DFT results

Compound	System	Method	Remark	Result
an isolated pair of neutral Zr atoms	lowest electronic state found, spin-unrestricted	scalar-relativistic CCSD(T)	unlike r2SCAN's	net unpaired electron count at an internuclear distance of 0.3 Å 2; net unpaired electron count at an internuclear distance of 1.3 Å 2; net unpaired electron count at an internuclear distance of 1.4 Å 2; net unpaired electron count at an internuclear distance of 1.5 Å 2; net unpaired electron count at an internuclear distance of 1.6 Å 2; net unpaired electron count at an internuclear distance of 1.8 Å 2
pair of neutral Ne and Ga atoms in vacuum	lowest electronic state found, spin-unrestricted	scalar-relativistic r2SCAN	-	net unpaired electron count at an internuclear distance of 0.45 Å 1; net unpaired electron count at an internuclear distance of 0.5 Å 3; net unpaired electron count at an internuclear distance of 0.6 Å 3; net unpaired electron count at an internuclear distance of 0.7 Å 3; net unpaired electron count at an internuclear distance of 0.8 Å 1; net unpaired electron count at an internuclear distance of 0.9 Å 1